Simulation summary

Task: estimate the r²SCAN+rVV10 result for individual Nb atom on a free-standing 1H-MoSe2 monolayer in which O occupies one Se site of the upper Se plane (landing site when arriving from above, periodic 81-atom sheet).
Answer: HOMO level, with the atom-side vacuum level as zero -4.35 eV and ε_LUMO relative to E_vac on the atom's side -3.94 eV